Simulation summary

optB86b-vdW run on WSSe bilayer sliding from AbA BcB to AbA CaC stacking, lower layer S-W-Se and upper layer Se-W-S from the bottom, biaxial strain ε = -2%, site order: bottom to top, uppercase = anion (remark: not checked against measurements) finished: in-plane lattice parameter a constrained to the monolayer value with the stated strain applied = 3.167 Å, electrostatic potential step change (top − bottom, in vacuum) = 57.9 mV, switchable 2D polarization (half the absolute change in out-of-plane dipole moment per unit area) = 0.256 pC/m, 2D elastic stiffness c11 (single layer) = 161.3 N/m, 2D elastic stiffness c12 (single layer) = 30.4 N/m
optB88-vdW//rev-vdW-DF2 run on decomposition of adsorbed Pt(CH3)(CO) to adsorbed Pt(CO) and adsorbed CH3 on the Pt(111) surface (remark: this method puts whole depositions too far uphill) finished: reaction energy with each species adsorbed separately = -0.11 eV
HSE06 run on α-Al2O3, aluminum-site rhodium (Rh_Al), charge +2, spin 1, about C1 symmetry, nucleus: O with 3 Al at 1.91 to 2.08 Å and 1 Rh at 1.94 Å, 1.94 Å from the atom with the most spin finished: p-projected spin magnetization within the atom's PAW sphere = 0.055 electrons
DD-PBE0 on HSE06 geometries run on monoclinic ZrO2 [#14], defect pair of zirconium-site tantalum and zirconium-site scandium (Ta_Zr–Sc_Zr), charge +1, spin 1/2, about C1 symmetry, nucleus: O with 1 Sc at 2.14 Å and 2 Zr at 2.20 to 2.26 Å, with the most spin finished: ¹⁷O hyperfine coupling (A_xx + A_yy + A_zz)/3 = -39.9 MHz, ¹⁷O anisotropic hfi parameter (A∥ − a)/2 = -120 MHz, ¹⁷O quadrupolar coupling constant C_Q = -14.3 MHz, spin-up minus spin-down electron count in the atom's Voronoi cell = 0.814 electrons